DFT results

When a neutral Te monovacancy (site 2 of 3) in WMo2Te6 in P-6m2 (36-atom cell, μi = μi(pure element)) is calculated with PET-OMat-S (machine-learned potential) (remark: doubtful: it includes the strain energy of another functional's geometry), the ΔEf is 2.77 eV.
When a neutral Gd-on-Cu antisite in Gd2CuO4 in Cmce (28-atom cell, from the pure elements) is calculated with PBEsol, the ΔEf is -4.54 eV.
When neutral Al on the Pt site in TaPtAl in F-43m (24-atom cell, μi = μi(pure element)) is calculated with PBEsol (remark: doubtful), the ΔEf is 5.06 eV.
When a neutral O monovacancy (1-fold site) in ScInW2O8 in P-3m1 (36-atom cell, μi = μi(pure element)) is calculated with HSE06, the ΔEf is 4.62 eV.
We ran r²SCAN+SOC on a neutral Nb-on-Mo antisite in NbMoPt2Al4 in Pmm2 (32-atom cell, from the pure elements) (remark: doubtful: it includes the strain energy of another functional's geometry) and found that its ΔEf is -0.59 eV.
We ran HSE06 on a neutral S monovacancy in Y8NSe3S3 in R-3m (30-atom cell, μi = μi(pure element)) (remark: doubtful: it includes the strain energy of another functional's geometry) and found that its ΔEf is 4.69 eV.
We ran PET-MAD-S 1.6 (machine-learned potential) on neutral interstitial S in AuNbS3 in Cmcm (30-atom cell, μi = μi(pure element)) and found that its ΔEf is 1.53 eV.
When a neutral S vacancy (site 4 of 4) in WMo2VS8 in P-6m2 (36-atom cell, from the pure elements) is calculated with PBEsol (remark: doubtful: it includes the strain energy of another functional's geometry), the ΔEf is 1.59 eV.
When a neutral H interstitial in PuO2 in Fm-3m (24-atom cell, O-rich) is calculated with r2SCAN (remark: doubtful: it includes the strain energy of another functional's geometry), the ΔEf is -0.41 eV.
When a neutral N interstitial in La2Ag3Cu2 in C2/m (28-atom cell, from the pure elements) is calculated with HSE06 (remark: doubtful: it includes the strain energy of another functional's geometry), the ΔEf is -0.98 eV.
When neutral Te on the S site in CaScCuS2Te in Cmcm (36-atom cell, μi = μi(pure element)) is calculated with PET-MAD-S 1.6+D3(BJ) (machine-learned potential), the ΔEf is 1.35 eV.
When neutral H in an interstitial position in K3NaS2O8 in P-3m1 (28-atom cell, μi = μi(pure element)) is calculated with PBEsol, the ΔEf is 2.34 eV.